DFT results

Within LAK on r2SCAN geometries, a Zn atom (bonded to 4 O at 1.95 to 2.02 Å) in amorphous Ga-Zn-O with Ga:Zn = 1:2 (non-defective cell, melt-quench realization 6) (remark: such values missed their lab check; a learned potential made the glass) is found to have a ⁶⁷Zn C_Q of 22.4 MHz.
Within HSE06 on r2SCAN geometries, a Zn atom (with a share of the trapped electrons; neighbours O at 2.04, 2.07 and 2.11 Å; nearest metal Zn at 2.67 Å; 1.57 Å from the defect) at an O vacancy with one H 3.4 Å away (charge -1; as H on metal; the missing O was bonded to 1 Ga and 2 Zn; the metals nearest to the vacant site are Zn at 1.6 Å, Zn at 1.7 Å, Zn at 2.1 Å, Zn at 2.2 Å and Zn at 3.3 Å) in In-Ga-Zn oxide (amorphous, 1:1:4 metal atomic ratio) (remark: such values missed their lab check; a learned potential made the glass; it may ionize in a larger cell; metals trap two of the electrons, and in HSE06 such forms are almost never as stable as charge +1; includes a lasting rearrangement of the glass) is found to have a ⁶⁷Zn C_Q of -13.0 MHz and an electric field gradient asymmetry parameter of 0.71.
Within r2SCAN with semicore states, a Zn atom (bonded to 4 O at 1.92 to 2.00 Å) (the lower in coupling of 2 such) in amorphous In-Zn-O with In:Zn = 1:2 (non-defective cell, melt-quench realization 3) (remark: such values missed their lab check; a learned potential made the glass) is found to have a ⁶⁷Zn C_Q of -19.0 MHz.
A Zn atom (bonded to 5 O; 3.78 Å from the defect) at an O vacancy (charge +2; the missing O was bonded to 2 In and 1 Zn; nearest metals Zn at 2.3 Å, In at 2.3 Å, In at 2.5 Å, Zn at 3.0 Å and Zn at 3.1 Å) in amorphous In-Zn oxide (In:Zn = 5:1) was studied in HSE06 on r2SCAN geometries (remark: such values missed their lab check; a learned potential made the glass), where its ⁶⁷Zn C_Q equals 20.2 MHz.
Within LAK on r2SCAN geometries, a Zn atom (bonded to 4 O; 3.60 Å from the defect) at an O vacancy holding one H (charge +1; as H on metal; the missing O was bonded to 1 Ga and 2 Zn; nearest metals Ga at 1.8 Å, Zn at 1.9 Å, Zn at 2.4 Å, Zn at 3.3 Å and Zn at 3.6 Å) in amorphous Ga-Zn-O with Ga:Zn = 1:5 (remark: such values missed their lab check; a learned potential made the glass) is found to have a ⁶⁷Zn C_Q of 17.2 MHz.
Within HSE06 on r2SCAN geometries, a Zn atom (bonded to 4 O; 3.89 Å from the defect) at an O vacancy (charge +2; the missing O was bonded to 2 In and 1 Zn; nearest metals Zn at 2.3 Å, In at 2.3 Å, In at 2.8 Å, In at 3.1 Å and In at 3.2 Å) in In-Ga-Zn oxide (amorphous, 2:1:3 metal atomic ratio) (remark: such values missed their lab check; a learned potential made the glass) is found to have a ⁶⁷Zn C_Q of 10.0 MHz.
A Zn atom (bonded to 4 O; 2.99 Å from the defect) at an O vacancy with one H 4.0 Å away (charge -1; as H on metal; the missing O was bonded to 2 In and 1 Ga; the metals nearest to the vacant site are Zn at 1.7 Å, In at 2.0 Å, In at 2.5 Å, Zn at 3.0 Å and Ga at 3.5 Å) in InGaZnO4 (amorphous, quench rate = 270 K/ps) was studied in LAK on r2SCAN geometries (remark: such values missed their lab check; a learned potential made the glass; it may ionize in a larger cell; metals trap two of the electrons, and in HSE06 such forms are almost never as stable as charge +1), where its ⁶⁷Zn C_Q equals 23.7 MHz.
Within r²SCAN, a Zn atom (bonded to 4 O; 3.52 Å from the defect) at an O vacancy (charge 0; the missing O was bonded to 1 In and 2 Ga; nearest metals In at 1.6 Å, Ga at 1.7 Å, Ga at 2.2 Å, Zn at 3.4 Å and Zn at 3.5 Å) in In-Ga-Zn oxide (amorphous, 2:1:1 metal atomic ratio) (remark: such values missed their lab check; a learned potential made the glass) is found to have a ⁶⁷Zn C_Q of 24.4 MHz and an electric field gradient asymmetry parameter of 0.31.
Within r²SCAN, a Zn atom (bonded to 4 O and 1 H; to 4 O without the defect; 2.03 Å from the defect) at interstitial H (charge -1; as H on metal; nearest metals Zn at 2.0 Å, In at 2.0 Å, Zn at 2.0 Å, Zn at 2.3 Å and Zn at 3.1 Å) in amorphous In-Zn-O with In:Zn = 2:1 (remark: such values missed their lab check; a learned potential made the glass; it may ionize in a larger cell; usually not the lowest form at this charge) is found to have a ⁶⁷Zn C_Q of 26.5 MHz and an electric field gradient asymmetry parameter of 0.65.
Within r²SCAN, a Zn atom (bonded to 4 O; 2.03 Å from the defect) at an O vacancy (charge +2; the missing O was bonded to 1 Ga and 3 Zn; nearest metals Zn at 2.0 Å, Zn at 2.5 Å, Zn at 2.8 Å, Zn at 2.8 Å and Ga at 3.0 Å) in In-Ga-Zn oxide (amorphous, 1:3:6 metal atomic ratio) (remark: such values missed their lab check; a learned potential made the glass; includes a lasting rearrangement of the glass) is found to have a ⁶⁷Zn C_Q of 35.9 MHz and an electric field gradient asymmetry parameter of 0.33.
Within HSE06 on r2SCAN geometries, a Zn atom (bonded to 4 O; 1.99 Å from the defect) at an O vacancy (charge +2; the missing O was bonded to 4 Zn; nearest metals Zn at 1.8 Å, Zn at 1.9 Å, Zn at 2.0 Å, Zn at 2.1 Å and Zn at 3.0 Å) in amorphous In-Zn-O with In:Zn = 1:3 (remark: such values missed their lab check; a learned potential made the glass) is found to have a ⁶⁷Zn C_Q of -14.7 MHz.
Within r²SCAN, a Zn atom (bonded to 4 O; 3.78 Å from the defect) at an O vacancy holding one H (charge +1; as H on metal; the missing O was bonded to 3 Ga; nearest metals Ga at 1.6 Å, Ga at 2.7 Å, Ga at 3.2 Å, Ga at 3.4 Å and Zn at 3.4 Å) in amorphous Ga-Zn-O with Ga:Zn = 2:1 (remark: such values missed their lab check; a learned potential made the glass) is found to have a ⁶⁷Zn C_Q of 24.6 MHz and an electric field gradient asymmetry parameter of 0.52.
A Zn atom (bonded to 4 O; 3.93 Å from the defect) at an O vacancy holding two H (charge +2; as one H on metal and a hydroxyl; the missing O was bonded to 2 In and 2 Zn; nearest metals Zn at 1.9 Å, Zn at 1.9 Å, In at 2.6 Å, In at 2.9 Å and Zn at 3.3 Å) in amorphous In-Zn oxide (In:Zn = 1:5) was studied in LAK on r2SCAN geometries (remark: such values missed their lab check; a learned potential made the glass), where its ⁶⁷Zn C_Q equals -7.8 MHz.
Within HSE06 on r2SCAN geometries, a Zn atom (bonded to 5 O; 3.52 Å from the defect) at an O vacancy holding two H (charge +2; as one H on metal and a hydroxyl; the missing O was bonded to 2 In, 1 Ga and 1 Zn; nearest metals Zn at 1.8 Å, Ga at 1.9 Å, In at 2.8 Å, In at 2.8 Å and In at 3.2 Å) in In-Ga-Zn oxide (amorphous, 3:2:1 metal atomic ratio) (remark: such values missed their lab check; a learned potential made the glass; the sign means little, as η is near 1) is found to have a ⁶⁷Zn C_Q of -11.1 MHz.
A Zn atom (bonded to 4 O; 3.00 Å from the defect) at an O vacancy with one H 2.3 Å away (charge -1; as H on metal; the missing O was bonded to 3 In and 1 Ga; the metals nearest to the vacant site are Ga at 1.8 Å, In at 2.1 Å, In at 2.3 Å, In at 2.7 Å and Zn at 3.0 Å) in amorphous In-Ga-Zn oxide (In:Ga:Zn = 3:1:2) was studied in HSE06 on r2SCAN geometries (remark: such values missed their lab check; a learned potential made the glass; the structure isn't a minimum in HSE06; it may ionize in a larger cell; metals trap two of the electrons, and in HSE06 such forms are almost never as stable as charge +1), where its ⁶⁷Zn C_Q equals 27.9 MHz.
Within LAK on r2SCAN geometries, a Zn atom (bonded to 3 O; 3.44 Å from the defect) at an O vacancy with one H 2.5 Å away (charge -1; as H on metal; the missing O was bonded to 2 Ga and 1 Zn; the metals nearest to the vacant site are Ga at 1.4 Å, Zn at 1.6 Å, Ga at 2.9 Å, Ga at 3.4 Å and Zn at 3.4 Å) in In-Ga-Zn oxide (amorphous, 2:3:1 metal atomic ratio) (remark: such values missed their lab check; a learned potential made the glass; metals trap two of the electrons, and in HSE06 such forms are almost never as stable as charge +1) is found to have a ⁶⁷Zn C_Q of 59.0 MHz.